crystal	case	functional	remark	¹⁷O C_Q [MHz]
InGaZnO4 in the amorphous phase	O atom (bonded to 2 In and 1 Ga at 1.84 to 2.12 Å), quenched sample no. 6, free of defects	LAK on r²SCAN geometries	such values missed their lab check; a learned potential made the glass	3.81